Simulation summary

Q: What does DFT-LDA give for CuAuAl2Se4 in I-4 (at 2 GPa)?
A: The hole eff. mass (directional harmonic avg.) is 0.257 mₑ.

Task: estimate the GGA-PBEsol result for Bi₂RbCsO₅ in P1 (remark: doubtful).
Answer: hole eff. mass (directional harmonic avg.) 1.333 mₑ

Q: What does GGA-PBEsol give for K₃CsS₂ in P4̄m2?
A: The hole eff. mass (directional harmonic avg.) is 2.043 mₑ, the arithmetic mean of the Voigt and Reuss shear moduli is 7.22 GPa, the VRH Young's modulus is 19.22 GPa, the c11 is 29.16 GPa and the c12 is 15.99 GPa.

Task: estimate the vdW-DF-cx result for AgNCO in R3m (remark: doubtful: it relaxed to a cell whose proportions differ from the given one's by over 8%).
Answer: hole eff. mass (directional harmonic avg.) 1.206 mₑ

Task: estimate the rev-vdW-DF2 result for In7GaSe4S4 in P3m1 (+1.5% uniaxial strain along [0001], other dimensions held).
Answer: hole eff. mass (directional harmonic avg.) 0.226 mₑ, energy difference ΔE with respect to the unstrained lattice 0.528 meV atom⁻¹ and uniaxial stress σ (positive in tension) 0.461 GPa

Q: What does rev-vdW-DF2 give for GaB₃N₄ in Imm2 (at p = 8 GPa)?
A: The hole eff. mass (directional harmonic avg.) is 0.784 mₑ.

Task: estimate the GGA-PBEsol result for ScCd₂CuTe₄ in Ama2.
Answer: hole eff. mass (directional harmonic avg.) 0.250 mₑ and relative energy E_rel (reference: I4̄2m ordering) 8.152 meV atom⁻¹

Q: What does DFT-LDA give for CB₄Cl₆O in R3m (at p = 0.5 GPa) (remark: doubtful)?
A: The hole eff. mass (directional harmonic avg.) is 6.022 mₑ.

Task: estimate the HSE result for MgCoAl4O8 in F-43m.
Answer: hole eff. mass (directional harmonic avg.) 3.239 mₑ, arithmetic mean of the Voigt and Reuss shear moduli 104.5 GPa, VRH Young's modulus 268.4 GPa, c11 290.5 GPa, c12 165.7 GPa and c44 147.7 GPa

Q: What does r²SCAN give for Sc₄ZnAs₄S in R3m (uniaxial strain ∥ [112̄0]: -1.5%, transverse dimensions constant)?
A: The hole eff. mass (directional harmonic avg.) is 1.936 mₑ, the energy difference ΔE with respect to the unstrained lattice is 1.534 meV atom⁻¹ and the uniaxial stress σ (positive in tension) is -1.114 GPa.

Task: estimate the rev-vdW-DF2 result for Ba2BiNbO6 in R3.
Answer: hole eff. mass (directional harmonic avg.) 2.027 mₑ

Q: What does GLLB-SC give for Cd₃BeMg₂Se₆ in P3m1?
A: The hole eff. mass (directional harmonic avg.) is 0.437 mₑ.

Q: What does r²SCAN give for Mg₂Cd₃Te₅ in R3m ((0001) in-plane biaxial strain of +2.4%)?
A: The hole eff. mass (directional harmonic avg.) is 0.351 mₑ, the energy difference ΔE with respect to the unstrained lattice is 8.290 meV atom⁻¹ and the average in-plane stress (tensile positive) is 1.627 GPa.

Task: estimate the GGA-PBEsol result for LuSF in R3̄m (+2.25% shear, axes [0001] and [112̄0]).
Answer: hole eff. mass (directional harmonic avg.) 0.500 mₑ, energy difference ΔE with respect to the unstrained lattice 0.820 meV atom⁻¹ and shear stress τ 0.656 GPa

Q: What does r²SCAN give for LiGa3As2Se2 in P-4m2?
A: The hole eff. mass (directional harmonic avg.) is 0.286 mₑ, the arithmetic mean of the Voigt and Reuss shear moduli is 29.37 GPa, the VRH Young's modulus is 74.26 GPa, the c11 is 116.8 GPa and the c12 is 16.04 GPa.

Q: What does r²SCAN give for In₄TeS₃ in C2/m (Cm atomic arrangement with 50% mixed pairs)?
A: The hole eff. mass (directional harmonic avg.) is 0.611 mₑ and the relative energy E_rel (reference: Pm ordering) is -3.542 meV atom⁻¹.

Q: What does r²SCAN-L give for C₁₅H₁₀Se₂ in P1̄?
A: The hole eff. mass (directional harmonic avg.) is 5.672 mₑ.

Q: What does TM give for Ga₂Sr₃O₆ in I4/mmm?
A: The hole eff. mass (directional harmonic avg.) is 1.121 mₑ.

Task: estimate the r²SCAN+D3(BJ) result for bromine in Cmce (at p = 1 GPa) (remark: doubtful).
Answer: hole eff. mass (directional harmonic avg.) 2.042 mₑ

Q: What does r²SCAN give for Pb2Zn5S5Se2 in R3m?
A: The hole eff. mass (directional harmonic avg.) is 0.435 mₑ.

Task: estimate the r²SCAN+D4 result for alpha-tetrathiafulvalene (C₆H₄S₄) ((001) in-plane biaxial strain of +1.5%).
Answer: hole eff. mass (directional harmonic avg.) 2.361 mₑ, energy difference ΔE with respect to the unstrained lattice 0.399 meV atom⁻¹ and average in-plane stress (tensile positive) 0.288 GPa

Task: estimate the r²SCAN result for hafnium orthosilicate in Cmmm ((010) in-plane biaxial strain of -1.2%).
Answer: hole eff. mass (directional harmonic avg.) 1.669 mₑ, energy difference ΔE with respect to the unstrained lattice 8.029 meV atom⁻¹ and average in-plane stress (tensile positive) -10.49 GPa

Q: What does DFT-LDA give for Rb₄F₃Br in Pmmm (remark: doubtful)?
A: The hole eff. mass (directional harmonic avg.) is 1.631 mₑ.

Q: What does TASK give for GaLaN₂ in P3₁21 (uniaxial [0001] strain of -1.2%)?
A: The hole eff. mass (directional harmonic avg.) is 1.241 mₑ.